a Si vacancy near the interface of HfO$_2$/SiO$_2$ on Si$_{0.75}$Ge$_{0.25}$(001) pseudomorphically strained to Si (7.3 Å deep in Si$_{0.75}$Ge$_{0.25}$, measured from interface 4 (lower (001) face of Si$_{0.75}$Ge$_{0.25}$ against SiO$_2$), 1 Ge + 3 Si neighbours) was studied in HSE06 (remark: one site in one model; this method missed its lab check), where its A$_{iso}$(29Si) of the atom with the highest spin population, q = -1 equals -282.5 MHz.
Vacancy-mediated migration of potassium in RuSi (Pm$\bar{3}$m) (Si sublattice, paired with V_Si, rich limits at the elemental references or the onset of spontaneous vacancy formation, other compounds not considered) was studied in optB86b-vdW on r2SCAN geometries (remark: the same calculation in r2SCAN missed its lab check; may not be converged with the cell's size; diffusion in real samples may be far faster), where its Q with thermal equilibrium vacancies (Ru-rich limit) equals 1.85 eV and its Q with thermal equilibrium vacancies (Si-rich limit) equals 2.45 eV.
Within r2SCAN on r2SCAN+rVV10 geometries, a surface O atom (bonded to 2 H and Al; donating 2 H bonds to O; level with the adsorbate-free surface's top heavy atom; one of 2 alike) beside reacted SiH2Cl2 (split into ClH2Si (on O) and Cl (with no bond to the surface)) on AlN(0001) with 75% OH and 25% H$_2$O on the top-layer Al sites (coverage = 1.00/nm2) (remark: the slab has an unscreened polarization field; the surface is metastable, as it has a lower form; other products may be lower) is found to have a Bader atomic charge q(O) in the electronic ground state of -1.45 e, a Q$_{Bader}$ of O (final state, incl. core-hole charge) of -0.91 e and a spread of the O 1s initial-state shifts across like atoms (highest minus lowest) of 0.23 eV.
Within r2SCAN+rVV10, S-covered ZrN(100) at a coverage of 1.2 S atoms/nm², starting from the clean surface (surface unit cell of 0.84 nm²) is found to have a total number of ruptured back bonds in the cell of 0.
Within HSE06, magnesium on the silicon site complexed with vanadium on the silicon site in 4H-SiC (4H host, spin-1/2 pair with charge -2 on two quasi-cubic silicon sites, roughly C1 symmetry) is found to have a total spin population on the C atoms of -0.09 electrons, a total spin population on the Mg atoms of 0.00 electrons, a total spin population on the Si atoms of 0.06 electrons and a total spin population on the V atoms of 1.04 electrons.
The indium-chromium pair ($\mathrm{In_{Si}}$–$\mathrm{Cr_{i}}$) in c-Si (N↑ − N↓ equivalent to 4 μB at q = +1 and 5 μB at q = 0) was studied in HISS, where its ΔQ (+1/0) equals 1.68 amu^½ Å and its maximum atomic displacement between charge states +1 and 0 equals 0.11 Å.
Within r2SCAN, a Ga atom (bonded to 4 O; 2.79 Å from the defect) at an O vacancy with one H 2.5 Å away (charge -1; as H on metal; the missing O was bonded to 2 In and 2 Zn; the metals nearest to the vacant site are In at 1.7 Å, Zn at 1.8 Å, In at 2.1 Å, Zn at 2.3 Å and Ga at 3.4 Å) in low-density amorphous InGaZnO$_4$ (5.24 g/cm³) (remark: such values missed their lab check; a learned potential made the glass; it may ionize in a larger cell; metals trap two of the electrons, and in HSE06 such forms are almost never as stable as charge +1) is found to have a ⁷¹Ga C_Q of 15.2 MHz and a η (EFG) of 0.43.
The nitrogen-yttrium pair ($\mathrm{N_{O}}$–$\mathrm{Y_{Zr}}$) in ordered Hf$_{0.5}$Zr$_{0.5}$O$_2$ (Pc) (polar orthorhombic phase, Hf and Zr in alternate (001) planes, charge 0, at a 3-fold site of O, C1 symmetry, local vibrational mode: the only one) was studied in r2SCAN (remark: may lie within the host's longitudinal optical band), where its fractional contribution of the defect's nitrogen atom to the kinetic energy of the mode equals 0.58 and its modal KE fraction (O neighbour, 1.55 Å from defect N) equals 0.26.